Compound & Space group & Case & Functional & Remark & Result \\
\hline
gaseous NbCl5(OH2)⁻ & - & doublet, anion of: aquapentachloroniobium & ωB97X-D3(BJ) & - & minimum Nb–Cl distance between central atom and ligand 2.310 Å; maximum centre-to-ligand Nb–Cl distance 2.448 Å; distance between Nb and O 2.335 Å; smallest ∠(Cl–Nb–Cl) 87 °; widest Cl–Nb–Cl angle 168 °; Cl-Nb-O bond angle (min.) 77 ° \\
amorphous indium gallium oxide with an atomic In:Ga ratio of 1:2 & - & Ga atom (neighbours O at 1.83, 1.93, 1.93 and 2.21 Å; H at 1.61 Å; nearest metal Ga at 3.03 Å; 1.61 Å from the defect) at an O vacancy holding one H (charge 0; as H on metal; the missing O was bonded to 1 In and 3 Ga; nearest metals Ga at 2.1 Å, In at 2.1 Å, Ga at 2.3 Å, Ga at 2.4 Å and Ga at 3.3 Å) & HSE06 on r²SCAN geometries & a learned potential made the glass; this form is never the stable one in HSE06 & s-projected atomic spin population (PAW sphere) 0.039 electrons; np↑ − np↓ within the atomic PAW sphere 0.040 electrons; d contribution to the atomic spin moment inside the PAW sphere 0.004 electrons \\
4H-SiC & - & chlorine substitutional on carbon (Cl_C), 4H structure, h site of the C sublattice, defect charge +3, 1 × 10^20 defects per cm³, scattering by free carriers omitted & HSE06 (partly with r²SCAN force constants) + T-matrix and Boltzmann transport & the same calculation in r2SCAN missed its lab check on dopants that give free carriers; the defect's scattering is probably a little low; from a small supercell, whose images affect the defect strongly & average rate of phonon scattering by defects at 2 THz 0.19 ns⁻¹; average rate of phonon scattering by defects at 3 THz 1.1 ns⁻¹; average rate of phonon scattering by defects at 4 THz 4.5 ns⁻¹; average rate of phonon scattering by defects at 6 THz 94 ns⁻¹; average rate of phonon scattering by defects at 8 THz 160 ns⁻¹; average rate of phonon scattering by defects at 12 THz 96 ns⁻¹ \\
amorphous multicomponent oxide with In, Ga and Zn cations in a mole ratio of 2:3:1 & - & Ga atom (neighbours O at 1.83, 1.83, 1.88 and 1.89 Å; nearest metal Zn at 2.79 Å; 4.19 Å from the defect) at an O vacancy (charge +1; the missing O was bonded to 2 In and 1 Ga; nearest metals Ga at 1.6 Å, In at 2.5 Å, In at 2.6 Å, Zn at 2.9 Å and Ga at 2.9 Å) & r²SCAN & a learned potential made the glass; this form is never the stable one in HSE06 & s-projected atomic spin population (PAW sphere) 0.006 electrons; np↑ − np↓ within the atomic PAW sphere 0.006 electrons; d contribution to the atomic spin moment inside the PAW sphere 0.001 electrons \\
Al3Sc(111) slab with one S atom substituted at the Sc site 0.2 Å below its Al/Sc-terminated surface & - & optimized geometry has S off its nominal site & RPBE on rescaled rev-vdW-DF2 geometries & the same calculation in rev-vdW-DF2 missed its lab check on pure metals & substitution energy of S for Sc (S referenced to gas-phase H2S minus H2, Sc to solid Sc) 1.00 eV; segregation energy E_seg with respect to the same type of site at a depth of 4.9 Å (negative if this site is favoured) -1.77 eV \\
the aqueous cleavage of the Si-O bond of Si(OH)3-OH by HCl & - & 3 further explicit waters, etchant at 1 mol/L, its parts already together, associative path & r²SCAN-D4/SMD//B3LYP-D4 & this method missed its lab check; the change with temperature is unreliable & log10 of the reaction rate per bond in 1/s from the Eyring equation at 80 °C with the preassociated etchant complex at 1 M -0.3 \\
SiI3N(C(CH3)(NCH3))(CH3) adsorbed on Co/Si-terminated CoSi(100) & - & - & optB88-vdW//rev-vdW-DF2 & the same calculation in rev-vdW-DF2 missed its lab check; a lower, chelated state may have been missed; some starts fell apart, so it may be short-lived & E_ads (negative if bound) -2.03 eV; formation energy relative to CH4(g), NH3(g), SiH4(g), HI(g) and H2(g) -0.33 eV \\
gas-phase reaction InMe3 + H2O → InMe2(OH) + CH4 & - & - & CCSD(T)//PBE0-D3(BJ) & not checked against measurements; the barrier from the reactants' complex may be much higher & Δ‡H (one step, 298 K, from separated reactants) 43.9 kJ/mol \\
interstitial Rh in a-SiN:H with 20 at.% H & - & charge +2, Fermi level at the gap centre, ⟨lowest-energy site⟩ averaged over the simulation cells & r²SCAN & not checked against measurements; the glass is a bond-switching model; the glass settled further in some cells; the guest binds to a flaw of the glass in some cells & E_sol (ref. bulk Rh) 3.90 eV; solution energy relative to an isolated Rh atom -1.51 eV \\
pristine Ru(0001) & - & reaction Ru(EtCp)2 → C14H17Ru* + H* (by C-H scission; Ru(EtCp)2 = bis(ethylcyclopentadienyl)ruthenium) at a full inhibitor layer of hexanethiol (bound by HexSH → C6H13S* + ½ H2; 5.7 per nm²), 1.57 nm² surface unit cell, gas-phase pressure of 10 Pa & transition-state theory on optB88-vdW//r²SCAN+rVV10 & not checked against measurements; a structure isn't fully relaxed; from a constrained structure, not a true saddle; the final products' energy is unknown; the inhibitors move aside, over an unknown barrier; with estimated vibrations & log₁₀ of the net reaction rate per surface site (s⁻¹) at 150 °C, side reactions ignored -72.7; log₁₀ of the net reaction rate per surface site (s⁻¹) at 250 °C, side reactions ignored -59.1; log₁₀ of the net reaction rate per surface site (s⁻¹) at 350 °C, side reactions ignored -49.9 \\
TiSi (201) surface & Pnma & outer planes as cut: Si/Si/TiSi/Ti at depths of 0.0/0.3/0.9/1.5 Å, axes: 6.5 × 3.6 × 5.0 Å & optB88-vdW//rev-vdW-DF2 & not checked against measurements & E_surf (at mid-range chemical potentials) 2.23 J/m^2 \\
diamond-cubic Ge & Fd-3m & vacancy of Ge, net spin 0 μB at charge 0 and 1 μB at charge -1 & DD-r²SCAN & the spin is unsure; depends on the cell's size; such values missed their lab check & spectral width of the emission at T = 0 K (h⁺ capture, initial q = -1) 0.03 eV \\
3C-SiC (space group F-43m) doped with 1.8×10²¹ cm⁻³ Al occupying 3.7% of the C sites & - & neutral dopants in a periodic supercell, undoped r2SCAN lattice parameters, without SOC & r²SCAN & not checked against measurements; the valence band edge is ill-defined & computed mean energy of the lowest minority-spin impurity band in the gap (above the valence band edge) 0.84 eV; computed bottom of the lowest minority-spin impurity band in the gap (above the valence band edge) 0.40 eV; computed top of the lowest minority-spin impurity band in the gap (above the valence band edge) 1.85 eV; occupancy of the lowest minority-spin impurity band in the band gap 95 %; share on Al of the lowest minority-spin impurity band in the gap 22 %; projected weight on the aluminum dopant's neighbours of the lowest minority-spin impurity band in the band gap 36 % \\
N on O's site in amorphous In-Ga-Zn oxide (In:Ga:Zn = 1:2:1) & - & at an O site originally bonded to Ga at 1.82 Å, Ga at 1.87 Å, In at 2.08 Å & DD-PBE0 & a learned potential made the glass; not checked against measurements, and a related check on crystals missed; a single hole may be bound too weakly; one site in one model & E_CBM - E(+/0) 2.16 eV; E_CBM - E(0/-) 1.04 eV; E(+/0) - E_VBM 1.66 eV; E(0/-) - E_VBM 2.77 eV \\
bare Cu(100) & - & ordered monolayer of the phosphonic acid C6H7O3P (R-PO(OH)2 → RPO3H* + ½ H2, R = phenyl), 5.26 molecules per nm², 2 per cell & optB88-vdW on rev-vdW-DF2 geometries & this kind of calculation missed its lab check; such changes were mostly too negative; noisy by about 0.05 eV; a proton has passed between the heads, so the equation gives their average form & coating-induced work function change -1.63 eV \\
α-quartz SiO2 & - & vacancy on the silicon sublattice adjacent to a carbon substitutional on silicon (V_Si–C_Si), charge -3, spin 1/2, about C1 symmetry, nucleus: Si with 4 O at 1.58 to 1.65 Å, 3.59 Å from the atom with the most spin & DD-PBE0 on HSE06 geometries & HSE06, which gave the structure, may spread the hole too far & ∫(ρ↑ − ρ↓) dV over the atom's Voronoi cell 0.009 electrons \\